First-principles data

crystal, case, functional, remark, IR band intensity per simulation cell (electric field along the surface normal) [km/mol]
OH-terminated amorphous SiO2 (4.1 OH nm⁻²), "band of the symmetric C-H stretch of CH3 bonded to N (2 modes per cell) at the reacting site before the step O-H* + (O)2Hf(C5H5)(NMe2)* → (O)3Hf(C5H5)* + HNMe2 (earlier: HfCp(NMe2)3 binds at O-H and loses NMe2 as HNMe2, then the grafted group loses NMe2 as HNMe2 to another O-H), 1.5 nm² cell", GGA-PBEsol, "not checked against measurements; one small patch, and a learned potential made the glass", 2.2